Compound & Symmetry & Method & Result \\
\hline
La2MgN & R3m & r2SCAN+rVV10 & average QTAIM charge of La 1.16 e; average QTAIM charge of Mg -0.52 e; average QTAIM charge of N -1.80 e \\
Mg₂CeSi₂ & P4/mmm, #123 & r²SCAN & average QTAIM charge of Ce 1.39 e; average QTAIM charge of Mg 1.39 e; average QTAIM charge of Si -2.08 e \\
Au₂IrCa₆ & P2₁/c, #14 & r²SCAN & average QTAIM charge of Ca 1.17 e; average QTAIM charge of Ir -2.53 e; average QTAIM charge of Au -2.25 e \\
Sn₂Rb₆S₇ & P2₁2₁2₁, #19 & r2SCAN+rVV10 & average QTAIM charge of Rb 0.82 e; average QTAIM charge of Sn 1.55 e; average QTAIM charge of S -1.14 e \\